Computed values

TiO2(B) (C2/m) / r²SCAN / harmonic average of the effective mass of holes over crystal directions: 3.572 mₑ [experiment: TiO2 (anatase, I41/amd): hole mass = 0.8 m_e]
phenacite-type germanium nitride / PBE+D3(BJ) (remark: doubtful: it includes the strain energy of another functional's geometry) / formation energy from the elements: -0.08 eV atom⁻¹ [experiment: Ge3N4 (phase not stated): formation enthalpy = -15.7 kcal/mol (298 K)]
WMoN2Br2 (P-6m2), at 10 GPa / PBE+D3(BJ) / N(E) within ~0.2 eV of EF: 0.612 states/eV per atom
monoclinic AlAs₂Ga (No. 8), (100) plane strained biaxially by -0.8% / PBEsol (remark: doubtful) / CBM effective mass: 0.10 mₑ